Computed values

UOTe (space group #129) by r2SCAN => ε2 at 0.5 eV excluding the intraband (Drude) term 13, ε2 at 0.75 eV excluding the intraband (Drude) term 8.7, ε2 at 1 eV excluding the intraband (Drude) term 7.7, ε2 at 1.25 eV excluding the intraband (Drude) term 8.4, ε2 at 1.5 eV excluding the intraband (Drude) term 7.5, ε2 at 2 eV excluding the intraband (Drude) term 9.7
SrMnGa₂Ge (space group #123) by r2SCAN => ε2 at 0.5 eV excluding the intraband (Drude) term 22, ε2 at 0.75 eV excluding the intraband (Drude) term 21, ε2 at 1 eV excluding the intraband (Drude) term 19, ε2 at 1.25 eV excluding the intraband (Drude) term 20, ε2 at 1.5 eV excluding the intraband (Drude) term 19, ε2 at 2 eV excluding the intraband (Drude) term 21
MnNiPtZn (space group #119) by r2SCAN => ε2 at 0.5 eV excluding the intraband (Drude) term 18, ε2 at 0.75 eV excluding the intraband (Drude) term 38, ε2 at 1 eV excluding the intraband (Drude) term 60, ε2 at 1.25 eV excluding the intraband (Drude) term 51, ε2 at 1.5 eV excluding the intraband (Drude) term 40, ε2 at 2 eV excluding the intraband (Drude) term 34
HgIn₄SnS₈ (space group #160) by r2SCAN => ε2 at 3 eV excluding the intraband (Drude) term 6.8, ε2 at 5 eV excluding the intraband (Drude) term 8.2
TaPd₂Pt (space group #119) by r2SCAN => ε2 at 0.5 eV excluding the intraband (Drude) term 0.43, ε2 at 0.75 eV excluding the intraband (Drude) term 5.2, ε2 at 1 eV excluding the intraband (Drude) term 11, ε2 at 1.25 eV excluding the intraband (Drude) term 18, ε2 at 1.5 eV excluding the intraband (Drude) term 27, ε2 at 2 eV excluding the intraband (Drude) term 24
BaCuIn (space group #62) by r2SCAN => ε2 at 3 eV excluding the intraband (Drude) term 11, ε2 at 5 eV excluding the intraband (Drude) term 4.3
HfRhPtZn (space group F-43m) by r2SCAN => ε2 at 0.5 eV excluding the intraband (Drude) term 16, ε2 at 0.75 eV excluding the intraband (Drude) term 14, ε2 at 1 eV excluding the intraband (Drude) term 26, ε2 at 1.25 eV excluding the intraband (Drude) term 27, ε2 at 1.5 eV excluding the intraband (Drude) term 15, ε2 at 2 eV excluding the intraband (Drude) term 8.3
YV2Co2 (space group I4/mmm) by r2SCAN => ε2 at 3 eV excluding the intraband (Drude) term 19, ε2 at 5 eV excluding the intraband (Drude) term 9.3
La₈SbAs₃Te₄ (space group #166) by r²SCAN+rVV10 => ε2 at 3 eV excluding the intraband (Drude) term 6.9, ε2 at 5 eV excluding the intraband (Drude) term 8.5
CrS₂ (space group #227) by r2SCAN => ε2 at 0.5 eV excluding the intraband (Drude) term 56, ε2 at 0.75 eV excluding the intraband (Drude) term 26, ε2 at 1 eV excluding the intraband (Drude) term 9.5, ε2 at 1.25 eV excluding the intraband (Drude) term 6.3, ε2 at 1.5 eV excluding the intraband (Drude) term 5.1, ε2 at 2 eV excluding the intraband (Drude) term 4.5
TaCoRh (space group #194) by r2SCAN => ε2 at 3 eV excluding the intraband (Drude) term 24, ε2 at 5 eV excluding the intraband (Drude) term 12
ScPd₂AgGa₂ (space group #164) by r2SCAN => ε2 at 3 eV excluding the intraband (Drude) term 9.2, ε2 at 5 eV excluding the intraband (Drude) term 5.6
Sr₂IrGa (space group #160) by r²SCAN+rVV10 => ε2 at 0.5 eV excluding the intraband (Drude) term 87, ε2 at 0.75 eV excluding the intraband (Drude) term 33, ε2 at 1 eV excluding the intraband (Drude) term 13, ε2 at 1.25 eV excluding the intraband (Drude) term 8.0, ε2 at 1.5 eV excluding the intraband (Drude) term 5.8, ε2 at 2 eV excluding the intraband (Drude) term 10
PdF₄ (space group #64) by r²SCAN+rVV10 => ε2 at 0.5 eV excluding the intraband (Drude) term 3.7, ε2 at 0.75 eV excluding the intraband (Drude) term 6.3, ε2 at 1 eV excluding the intraband (Drude) term 8.6, ε2 at 1.25 eV excluding the intraband (Drude) term 4.0, ε2 at 1.5 eV excluding the intraband (Drude) term 1.3, ε2 at 2 eV excluding the intraband (Drude) term 1.3
Ba₂PdGa (space group #160) by r²SCAN+rVV10 => ε2 at 3 eV excluding the intraband (Drude) term 3.7, ε2 at 5 eV excluding the intraband (Drude) term 2.5
Ca3Zn2Sn3 (space group Cmcm) by r2SCAN => ε2 at 3 eV excluding the intraband (Drude) term 16, ε2 at 5 eV excluding the intraband (Drude) term 5.3
Bi3S4 (space group R-3m) by r²SCAN+rVV10 => ε2 at 3 eV excluding the intraband (Drude) term 21, ε2 at 5 eV excluding the intraband (Drude) term 5.6
Sc₂PdSi₃ (space group #69) by r2SCAN => ε2 at 3 eV excluding the intraband (Drude) term 14, ε2 at 5 eV excluding the intraband (Drude) term 9.3
Hf₂ZrRu₃ (space group #123) by r2SCAN => ε2 at 3 eV excluding the intraband (Drude) term 18, ε2 at 5 eV excluding the intraband (Drude) term 17
SrMg4Ir2 (space group P42/mnm) by r2SCAN => ε2 at 0.5 eV excluding the intraband (Drude) term 40, ε2 at 0.75 eV excluding the intraband (Drude) term 27, ε2 at 1 eV excluding the intraband (Drude) term 25, ε2 at 1.25 eV excluding the intraband (Drude) term 30, ε2 at 1.5 eV excluding the intraband (Drude) term 29, ε2 at 2 eV excluding the intraband (Drude) term 18
Zr₆GaBi₂ (space group #189) by r2SCAN => ε2 at 3 eV excluding the intraband (Drude) term 15, ε2 at 5 eV excluding the intraband (Drude) term 7.9
Mg₃Au₂Zn₄ (space group #12) by r2SCAN => ε2 at 0.5 eV excluding the intraband (Drude) term 87, ε2 at 0.75 eV excluding the intraband (Drude) term 40, ε2 at 1 eV excluding the intraband (Drude) term 35, ε2 at 1.25 eV excluding the intraband (Drude) term 30, ε2 at 1.5 eV excluding the intraband (Drude) term 22, ε2 at 2 eV excluding the intraband (Drude) term 15
WRuIr₂ (space group #63) by r2SCAN => ε2 at 0.5 eV excluding the intraband (Drude) term 34, ε2 at 0.75 eV excluding the intraband (Drude) term 32, ε2 at 1 eV excluding the intraband (Drude) term 32, ε2 at 1.25 eV excluding the intraband (Drude) term 37, ε2 at 1.5 eV excluding the intraband (Drude) term 38, ε2 at 2 eV excluding the intraband (Drude) term 34
SrPd2Sb2 (space group P21/m) by r2SCAN => ε2 at 3 eV excluding the intraband (Drude) term 6.6, ε2 at 5 eV excluding the intraband (Drude) term 7.2